DFT results

Crystal  Symmetry  Case  experiment  Theory  Remark  Result
rhombohedral BaSiO3  R-3m, #166  (11-20) plane strained biaxially by +1.2%  unstrained BaSiO3 (amorphous): refractive index 1.646 (at 589 nm)  DFT-r2SCAN  -  frequency of the lowest Γ-point optical mode (negative values denote imaginary frequencies) -90.81 cm^-1; orientationally averaged electronic relative permittivity ε_r,∞ 3.660; isotropically averaged refractive index n(λ → ∞) 1.913
BaSe2S  P-421m  -3% uniaxial strain along [100]  -  HISS  -  mean atomic volume 28 Å³/atom
Ca2Au3  P-3m1  -  -  DFT-r2SCAN  -  DOS near E_F (about ±0.2 eV) 0.295 states/eV per atom; direction-averaged Drude plasma frequency 4.178 eV; intraband plasma energy for polarisation parallel to the basal plane 3.955 eV; unscreened plasma frequency along c 4.592 eV; orientation-averaged ρλ product 21.20 10⁻¹⁶ Ω m²; ρλ perpendicular to the c-axis 23.75 10⁻¹⁶ Ω m²
B4 MgSe  -  -  -  PET-OMAD-S+D3(BJ) (machine-learned potential)  -  orientation-averaged phonon thermal conductivity at 300 K 9.652 W m-1 K-1; κ_ph(300 K) perpendicular to the c axis 9.088 W m-1 K-1; κ_L,c(300 K) 10.78 W m-1 K-1; isotropic average of the lattice thermal conductivity tensor at 300 K in the absence of isotopic disorder 10.08 W m-1 K-1
tetragonal Rh2ZnAl  P4/mmm, #123  -  -  DFT-r2SCAN  -  cell parameter a 2.974 Å; length of lattice vector c 5.974 Å; crystallographic density D_x 9.371 g cm⁻³; average nearest-neighbor distance 2.570 Å
trigonal RbAgTiF6  P312, #149  -  -  DFT-r2SCAN  -  crystallographic density D_x 3.498 g cm⁻³; average nearest-neighbor distance 2.047 Å; cell parameter a 5.962 Å; average of the 6 shortest interatomic distances from the Rb site 2.831 Å
monoclinic ZnCdSb4  Pc, #7  -  -  PBEsol+D3(BJ)  doubtful: it includes the strain energy of another functional's geometry  energy of mixing ΔE_mix (reference states: ZnSb2 and CdSb2, both in space group Pna21) 5.412 meV per atom
rhombohedral Pb3Nb2O8  R-3m, #166  -  -  vdW-DF2  -  mean atomic volume 18 Å³/atom
orthorhombic Ru2CoAl3  Cmmm, #65  -  -  HISS  -  mean atomic volume 12 Å³/atom
orthorhombic CaGaSi  Pmmm, #47  -  -  DFT-HSE06  -  enthalpy of formation -0.5 eV atom⁻¹
orthorhombic CsLi2Cl3  Immm, #71  -  -  SevenNet-0+D3(BJ) (machine-learned potential)  doubtful: it relaxed to a cell whose proportions differ from the given one's by over 8%  mean atomic volume 24 Å³/atom
rhombohedral SrC6  R-3m, #166  -  -  HSEsol  -  mean atomic volume 11 Å³/atom
Lu5In  P4/mmm  -  -  DFT-r2SCAN  -  enthalpy of formation -0.2 eV atom⁻¹
monoclinic Lu2ScSn3O6  C2/m, #12  -  -  DFT-r2SCAN  -  mean atomic volume 16 Å³/atom
triclinic P2S3  P-1, #2  -  -  rVV10  -  crystallographic density D_x 2.242 g cm⁻³; average nearest-neighbor distance 2.159 Å; cell parameter a 5.623 Å; lattice constant b 8.720 Å; length of lattice vector c 10.22 Å; average of the 3 shortest interatomic distances from the P site 2.173 Å
orthorhombic InAl2As3  Pmn21, #31  -  -  PET-OMAD-S (machine-learned potential)  -  K_0 62 GPa
tetragonal Sc3Ru2Al  P4/mmm, #123  -  -  PET-OMat-S (machine-learned potential)  -  polycrystalline shear modulus in the Voigt-Reuss-Hill approximation 49.58 GPa; Hill Young's modulus E_H 129.1 GPa; elastic constant C11 183.0 GPa; elastic constant C12 71.96 GPa; elastic constant C13 80.06 GPa; elastic constant C33 148.0 GPa
hexagonal CsKPdGe2  P-6m2, #187  (10-10) plane strained biaxially by +1%  -  DFT-HSE06  -  frequency of the lowest Γ-point optical mode (negative values denote imaginary frequencies) 19.11 cm^-1
monoclinic KSnClI2  P21/m, #11  -  -  rVV10  -  directional harmonic mean hole mass ⟨1/m_h*⟩⁻¹ 0.669 mₑ; polycrystalline shear modulus in the Voigt-Reuss-Hill approximation 7.77 GPa; Hill Young's modulus E_H 20.12 GPa; Poisson's ratio from the Hill-averaged bulk and shear moduli 0.294
Au2AgSn2  P-3m1  on the lattice of Pd2AgSn2  -  SOGGA  -  calculated band gap 0.0 eV
tetragonal ZrMo2N  P4/nmm, #129  -  -  DFT-PBEsol  -  frequency of the lowest Γ-point optical mode (negative values denote imaginary frequencies) 95.23 cm^-1
trigonal SrAg2Se2  P-3m1, #164  -  -  PET-MAD-S 1.6 (machine-learned potential)  -  enthalpy of formation -1.0 eV atom⁻¹
MgTe  P42/mnm  at 1.5 GPa  MgTe (hexagonal, P63mc) at ambient pressure: density 3.86 g/cm³  DFT-r2SCAN  -  cell parameter a 7.636 Å; length of lattice vector c 4.630 Å; crystallographic density D_x 3.737 g cm⁻³; average nearest-neighbor distance 2.744 Å; min. Mg–1NN distance 2.744 Å; longest Mg–neighbour distance in the first coordination sphere 2.782 Å
monoclinic Ag2ZnSiSSe3  Cm, #8  -  -  PET-OMat-S (machine-learned potential)  -  K_0 53 GPa